DFT (r2SCAN) predicts that the complex formed by the C self-interstitial and the C self-interstitial in 4H-carborundum (4H polytype, charge +2, on the C site with 4 Si at 1.88 to 1.90 Å and the C site with 4 Si at 1.89 Å) (remark: such values missed their lab check; the frozen core may make Si's shifts 10 to 20% too large) has a Si 2p initial-state CLS (binding-energy scale, perfect-crystal reference) of one atom at a distance of 1.8 Å from the defect centre of 1.43 eV, a Si 2p initial-state CLS (binding-energy scale, perfect-crystal reference) of one atom at a distance of 2.2 Å from the defect centre of 1.27 eV, a ΔE_B(Si 2p) relative to the perfect crystal (initial state, mean of 2 atoms 2.6 Å from the defect centre) of 0.93 eV, a ΔE_B(Si 2p) relative to the perfect crystal (initial state, mean of 2 atoms 3.2 Å from the defect centre) of 0.64 eV and a Si 2p initial-state CLS (binding-energy scale, perfect-crystal reference) of one atom at a distance of 3.5 Å from the defect centre of 0.85 eV.
rev-vdW-DF2 predicts that CHCHCH adsorbed on the Co/Si-terminated CoSi2(110) surface has a sum of net atomic Bader charges over the adsorbate of -1.57 e, a change in work function due to adsorption of one adsorbate per 1.21 nm² of -0.38 eV and a wavenumber of the stiffest harmonic adsorbate mode of 3054 cm^-1.
DD-PBE0 on HSE06 geometries predicts that an As substitutional on Si in beta-trisilicon tetranitride (charge 0, spin 1/2, about Cs symmetry, nucleus: Si with 4 N at 1.72 to 1.74 Å, 5.87 Å from the atom with the most spin, mean of 2 alike) (remark: this charge is never the stable one; the isotropic part lacks core polarization) has a ²⁹Si a_iso of -10.3 MHz and a silicon-29 dipolar hyperfine coupling constant (A∥ − A_iso)/2 of -0.65 MHz.
DFT (LDA) predicts that zinc blende GaN with Sc on 25% of the cation sites (stress-free, one quasi-random Ga36Sc12N48 cell) (remark: not checked against measurements) has an energy difference from the wurtzite phase, E − E_wurtzite of 19.3 meV per formula unit.